Task: estimate the r2SCAN result for Ag<sub>4</sub>ZnGa<sub>4</sub> (I4/mmm).
Answer: electronic DOS at the Fermi energy 0.27 per eV per atom

Task: estimate the r2SCAN result for Zn<sub>2</sub>Al<sub>2</sub>S<sub>5</sub> (P2<sub>1</sub>).
Answer: elastic stiffness constant C<sub>44</sub> 25.2 GPa, elastic stiffness constant C<sub>55</sub> 27.7 GPa, elastic stiffness constant C<sub>66</sub> 24.8 GPa, elastic stiffness constant C<sub>15</sub> 0.1 GPa, elastic stiffness constant C<sub>25</sub> 0.1 GPa and elastic stiffness constant C<sub>35</sub> 0.0 GPa

Q: What does r2SCAN give for Ra<sub>2</sub>ScNbO<sub>6</sub> (Fm-3m)?
A: The volume is 14 Å³/atom.

Q: What does r²SCAN+rVV10 give for C<sub>16</sub>H<sub>32</sub>O<sub>4</sub> (P-1)?
A: The energy offset between the first and second valence bands is 0.01 eV.

Q: What does HSE06 give for C<sub>11</sub>H<sub>7</sub>Cl<sub>3</sub>N<sub>2</sub>O (P-1)?
A: The calculated electronic band gap is 4.3 eV.

Task: estimate the HSE06 result for IrV<sub>2</sub>Te<sub>6</sub> (C2/m).
Answer: calculated electronic band gap 0.0 eV

Q: What does r²SCAN+U give for YAcNpO<sub>6</sub> (P-31c)?
A: The on-site magnetic moment m_Np is 1.05 μ_B and the on-site magnetic moment m_O is -0.05 μ_B.

Task: estimate the r2SCAN result for ThOs2Si2 (I4/mmm).
Answer: formation enthalpy -0.8 eV atom⁻¹

Q: What does r2SCAN give for Sr<sub>2</sub>NbN<sub>3</sub> (Cmc2<sub>1</sub>)?
A: The volume is 19 Å³/atom.

Q: What does r2SCAN give for PdAu<sub>15</sub> (P-6m2)?
A: The Pd 4d PDOS per atom integrated over occupied states is 9.5, the centre of gravity of the occupied Pd 4d states with respect to the Fermi energy is -2.04 eV, the Au 5d PDOS per atom integrated over occupied states is 9.8 and the centre of gravity of the occupied Au 5d states with respect to the Fermi energy is -4.18 eV.

Q: What does HSE06 give for CsTlTiF<sub>6</sub> (P312)?
A: The calculated electronic band gap is 5.3 eV.

Q: What does r²SCAN+rVV10 give for Rb2LiEuBr6 (Fm-3m)?
A: The η of the EFG at Br is 0.26, the abs(C<sub>Q</sub>) for Br is 67.6 MHz and the highest NQR transition frequency for Br is 34.2 MHz.